Simulation summary

crystal & system & method & remark & log10 of the uptake rate ratio of Cu(111) to SiO$_{2}$ at 350 °C \\
\hline
pair of bare Cu(111) and, as its reference, amorphous SiO$_{2}$ with 4.1 OH/nm² & initial uptake of (cyclopentadienyl)tris(dimethylamido)hafnium after the inhibitor aniline (100 Pa; a full layer wherever it stays), precursor supplied at 10 Pa & transition-state theory on r2SCAN+rVV10 (no better than guessing on published processes) & this method missed its lab check on sticking probabilities; first steps on ideal surfaces, not a film's selectivity; one patch of a glass that a learned potential made; the slab has a lower form; this approach missed its lab check on selectivity; uptake on Cu(111) is rough & -0.8 \\